Calculated properties

r2SCAN+rVV10 gives tetragonal KSr2TiTa3Ru8Sn4 (P4/mmm, No. 123) a shear modulus μ of 30 GPa and a tensile modulus of 77 GPa. r2SCAN+rVV10 gives rhombohedral tin telluride (Sn2Te5) (R-3m, No. 166) a crystallographic density Dx of 6.43 g/cm³, a formation energy with respect to competing phases of 31 meV per atom, a cohesive energy per atom of 2.92 eV atom⁻¹ and a density of states at the Fermi energy of 0.15 per eV per atom. r2SCAN gives the (11-2) surface of SrLa2IrO6 (P21/c) an ionization potential (IP) of 3.90 eV. r2SCAN+U+rVV10 gives triclinic nickel vanadium molybdenum oxide (Ni2V4MoO15) (P-1, No. 2) (remark: the magnetic order is undecided) a net magnetization of 0.00 Bohr magnetons per atom. r2SCAN predicts that tetragonal Li8SrPb3Ge4S16 (I-4m2, No. 119) has a crystallographic density Dx of 3.88 g/cm³, a formation energy with respect to competing phases of 1 meV per atom and a cohesive energy per atom of 3.75 eV atom⁻¹. r2SCAN predicts that NdZnAsO (R-3m) (gap: HSE06, wavelength: 589, thickness: 500) (remark: 4f levels left out) has a calculated Kane energy EP of the lowest direct interband transition of 0.00 eV. r2SCAN gives cubic yttrium gold antimonide (Y3Au3Sb4) (I-43d, No. 220) a shear modulus μ of 43 GPa and a tensile modulus of 110 GPa. HSE06 gives orthorhombic Ga2SiO5 (Pnnm, No. 58) a calculated smallest valence-to-conduction band separation at the same k-point of 5.40 eV and a calculated E_gap with SO coupling of 5.40 eV. r2SCAN gives a (111) slab of cubic rubidium lithium gadolinium hydride (Rb2LiGdH6) (Fm-3m, No. 225) (remark: perhaps lowered by a distortion) a specific surface energy of 0.50 J/m^2. r2SCAN gives cubic sodium platinum germanide (Na3Pt4Ge4) (I-43m, No. 217) a crystallographic density Dx of 8.50 g/cm³, a formation energy with respect to competing phases of -22 meV per atom, a cohesive energy per atom of 4.31 eV atom⁻¹ and a density of states at the Fermi energy of 0.26 per eV per atom. r2SCAN predicts that the (01-1) surface of TlBi7In3IrTa4O28 (P1) (remark: may be polar) has a specific surface energy of 0.89 J/m^2. r2SCAN gives the (120) surface of WNiPt (Ama2) (no spin) a specific surface energy of 2.65 J/m^2.